Simulation summary

- NiMn (P2/m, No. 10): HSEsol calculated electronic band gap 0.00 eV; vs lab value: NiMn (L1_0, P4/mmm): band gap = 0 eV (a metal, no gap)
- Pd3PtO2Cl4 (C2/m, No. 12): r²SCAN calculated electronic band gap 0.93 eV